First-principles data

* cubic Sc2O3, Mg substitutional on Sc paired with a N substitutional on O, q = +3, point group C1: HSE06 at r²SCAN's lattice interatomic distance d_N–O from the defect N, averaged over 2 adjacent O atoms 1.345 angstrom, interatomic distance d_Mg–O from the defect Mg, averaged over 3 adjacent O atoms 2.001 angstrom